{"formula": "a-InZnO (In:Zn = 1:5)", "case": "O atom (neighbours Zn at 1.90 Å (which has 4 O), Zn at 1.93 Å (4 O), Zn at 1.97 Å (3 O), In at 2.22 Å (6 O); 3.11 Å from the defect) at interstitial H (charge -1; as H on metal; nearest metals Zn at 1.6 Å, In at 1.9 Å, Zn at 2.2 Å, Zn at 3.1 Å and In at 3.2 Å)", "xc": "HSE06 on r2SCAN geometries", "remark": "such values missed their lab check; a learned potential made the glass; usually not the lowest form at this charge; includes a lasting rearrangement of the glass", "C_Q(¹⁷O) [MHz]": -2.13, "quadrupolar asymmetry parameter η_Q": 0.72}
{"formula": "a-GaZnO (Ga:Zn = 1:2)", "case": "O atom (bonded to 1 Ga and 3 Zn; 3.27 Å from the defect) at interstitial H (charge -1; as a hydroxyl; nearest metals Zn at 2.4 Å, Ga at 2.6 Å, Zn at 2.6 Å, Ga at 2.6 Å and Zn at 3.0 Å)", "xc": "r2SCAN", "remark": "such values missed their lab check; a learned potential made the glass; metals trap two of the electrons, and in HSE06 such forms are almost never as stable as charge +1", "C_Q(¹⁷O) [MHz]": 2.09, "quadrupolar asymmetry parameter η_Q": 0.60}
{"formula": "a-InGaZnO (In:Ga:Zn = 2:3:1)", "case": "O atom (bonded to 1 In and 2 Ga; 3.69 Å from the defect) at an O vacancy holding one H (charge +1; as H on metal; the missing O was bonded to 2 In, 1 Ga and 1 Zn; nearest metals Ga at 2.1 Å, In at 2.2 Å, Zn at 2.3 Å, In at 2.9 Å and Ga at 3.5 Å)", "xc": "LAK on r2SCAN geometries", "remark": "such values missed their lab check; a learned potential made the glass", "C_Q(¹⁷O) [MHz]": 4.90}
{"formula": "a-InGaO (In:Ga = 1:2)", "case": "O atom (bonded to 2 In and 1 Ga; 2.72 Å from the defect) at an O vacancy holding one H (charge -1; as H on metal; the missing O was bonded to 2 Ga; nearest metals Ga at 1.4 Å, Ga at 1.7 Å, Ga at 2.6 Å, In at 2.9 Å and In at 3.5 Å)", "xc": "r2SCAN", "remark": "such values missed their lab check; a learned potential made the glass; metals trap two of the electrons, and in HSE06 such forms are almost never as stable as charge +1", "C_Q(¹⁷O) [MHz]": 5.26, "quadrupolar asymmetry parameter η_Q": 0.39}
{"formula": "amorphous In-Zn oxide (In:Zn = 2:1)", "case": "O atom (bonded to 3 In and 1 Zn at 1.98 to 2.59 Å), defect-free, quenched sample 4", "xc": "LAK on r2SCAN geometries", "remark": "such values missed their lab check; a learned potential made the glass", "C_Q(¹⁷O) [MHz]": -2.03}
{"formula": "a-InGaO (In:Ga = 3:1)", "case": "O atom (bonded to 1 In and 2 Ga; 3.00 Å from the defect) at an O vacancy with one H 2.6 Å away (charge -1; as H on metal; the missing O was bonded to 3 In; the metals nearest to the vacant site are In at 1.6 Å, In at 2.2 Å, In at 2.5 Å, In at 2.8 Å and Ga at 3.0 Å)", "xc": "LAK on r2SCAN geometries", "remark": "such values missed their lab check; a learned potential made the glass; it may ionize in a larger cell; metals trap two of the electrons, and in HSE06 such forms are almost never as stable as charge +1", "C_Q(¹⁷O) [MHz]": 3.06}
{"formula": "a-InGaZnO (In:Ga:Zn = 1:2:1)", "case": "O atom (bonded to 3 In; to 3 In and 1 Zn without the defect; 3.51 Å from the defect) at an O vacancy holding one H (charge +1; as H on metal; the missing O was bonded to 2 Ga and 1 Zn; nearest metals Ga at 1.7 Å, Zn at 2.2 Å, Ga at 2.9 Å, Ga at 3.0 Å and Zn at 3.3 Å)", "xc": "LAK on r2SCAN geometries", "remark": "such values missed their lab check; a learned potential made the glass; includes a lasting rearrangement of the glass", "C_Q(¹⁷O) [MHz]": 3.68}
{"formula": "a-InGaZnO (In:Ga:Zn = 1:3:6)", "case": "O atom (bonded to 1 In and 3 Zn; 3.61 Å from the defect) at an O vacancy (charge 0; the missing O was bonded to 1 Ga and 3 Zn; nearest metals Ga at 1.4 Å, Zn at 1.7 Å, Zn at 1.8 Å, Zn at 2.5 Å and Zn at 3.5 Å)", "xc": "LAK on r2SCAN geometries", "remark": "such values missed their lab check; a learned potential made the glass", "C_Q(¹⁷O) [MHz]": -2.63}
{"formula": "a-InGaZnO (In:Ga:Zn = 1:1:4)", "case": "O atom (bonded to 1 In and 3 Zn; 2.43 Å from the defect) at an O vacancy (charge +2; the missing O was bonded to 1 Ga and 2 Zn; nearest metals Zn at 2.1 Å, Zn at 2.3 Å, Ga at 2.9 Å, Zn at 3.1 Å and Zn at 3.2 Å)", "xc": "HSE06 on r2SCAN geometries", "remark": "such values missed their lab check; a learned potential made the glass", "C_Q(¹⁷O) [MHz]": 2.67}
{"formula": "amorphous In-Ga-Zn oxide (In:Ga:Zn = 5:1:6)", "case": "O atom (bonded to 2 In and 2 Zn; to 1 In and 3 Zn without the defect; 2.58 Å from the defect) at an O vacancy holding one H (charge +1; as H on metal; the missing O was bonded to 1 In and 2 Zn; nearest metals Zn at 1.9 Å, Zn at 2.0 Å, In at 2.3 Å, Zn at 2.8 Å and Zn at 3.1 Å)", "xc": "LAK on r2SCAN geometries", "remark": "such values missed their lab check; a learned potential made the glass; includes a lasting rearrangement of the glass", "C_Q(¹⁷O) [MHz]": -1.41}
{"formula": "a-InGaZnO (In:Ga:Zn = 1:4:1)", "case": "O atom (bonded to 2 Ga and 2 Zn at 1.89 to 2.10 Å), quenched, defect-free, sample ID 7", "xc": "LAK on r2SCAN geometries", "remark": "such values missed their lab check; a learned potential made the glass", "C_Q(¹⁷O) [MHz]": 3.07}
{"formula": "a-GaZnO (Ga:Zn = 5:1)", "case": "O atom (bonded to 2 Ga; 2.61 Å from the defect) at interstitial H (charge -1; as H on metal; nearest metals Ga at 1.6 Å, Ga at 1.7 Å, Ga at 2.8 Å, Ga at 3.0 Å and Ga at 3.1 Å)", "xc": "HSE06 on r2SCAN geometries", "remark": "such values missed their lab check; a learned potential made the glass; usually not the lowest form at this charge", "C_Q(¹⁷O) [MHz]": 5.00}
{"formula": "amorphous Ga-Zn oxide (Ga:Zn = 2:1)", "case": "O atom (bonded to 1 Ga and 3 Zn at 1.89 to 2.14 Å), defect-free, quenched sample 4", "xc": "r2SCAN with semicore states", "remark": "such values missed their lab check; a learned potential made the glass", "C_Q(¹⁷O) [MHz]": 2.81}
{"formula": "a-InGaO (In:Ga = 2:1)", "case": "O atom (bonded to 4 In; 3.93 Å from the defect) at interstitial H (charge -1; as a hydroxyl; nearest metals Ga at 2.6 Å, In at 2.7 Å, In at 2.7 Å, In at 2.8 Å and Ga at 3.0 Å)", "xc": "LAK on r2SCAN geometries", "remark": "such values missed their lab check; a learned potential made the glass; it may ionize in a larger cell; metals trap two of the electrons, and in HSE06 such forms are almost never as stable as charge +1", "C_Q(¹⁷O) [MHz]": 1.56}
{"formula": "a-InGaZnO4 obtained at a quenching rate of 270 K ps⁻¹", "case": "O atom (neighbours Ga at 1.85 Å (which has 2 O), Ga at 1.92 Å (5 O), In at 2.16 Å (6 O); 2.54 Å from the defect) at an O vacancy with one H 2.7 Å away (charge -1; as H on metal; the missing O was bonded to 1 In, 1 Ga and 1 Zn; the metals nearest to the vacant site are In at 1.3 Å, Ga at 1.6 Å, Zn at 2.7 Å, In at 3.1 Å and Ga at 3.4 Å)", "xc": "HSE06 on r2SCAN geometries", "remark": "such values missed their lab check; a learned potential made the glass; metals trap two of the electrons, and in HSE06 such forms are almost never as stable as charge +1; the sign means little, as η is near 1", "C_Q(¹⁷O) [MHz]": 4.49, "quadrupolar asymmetry parameter η_Q": 0.88}
{"formula": "a-InGaZnO (In:Ga:Zn = 1:3:2)", "case": "O atom (bonded to 2 Ga and 2 Zn; 2.72 Å from the defect) at an O vacancy (charge +2; the missing O was bonded to 3 Ga and 1 Zn; nearest metals Ga at 2.1 Å, Ga at 2.3 Å, Ga at 2.3 Å, Zn at 2.4 Å and Ga at 3.0 Å)", "xc": "LAK on r2SCAN geometries", "remark": "such values missed their lab check; a learned potential made the glass", "C_Q(¹⁷O) [MHz]": 2.61}